Task: estimate the harmonic transition-state theory on RPBE//rev-vdW-DF2 result for the reaction RuCp2* → Ru(cyclo[CCHCHCHCH])(Cp)* + H* on Ru(0001) precovered with 7.5 CO per nm² (1.59 nm² cell) (remark: any barrier to entering the layer is left out; may be too fast, as any rise to the separated fragments isn't counted).
Answer: decadic logarithm of the reactive sticking coefficient at 300 °C in the absence of blocking by the layer -17.8